First-principles data

Within rev-vdW-DF2, Hacac(ads) on Pt(111) (Hacac: acetylacetone (enol)) is found to have a shortest bond from adsorbate C to surface Pt of 2.15 Å, a shortest bond from adsorbate O to surface Pt of 2.11 Å, a longest C-C bond length within the adsorbate of 1.52 Å and a longest C-O bond length within the adsorbate of 1.38 Å.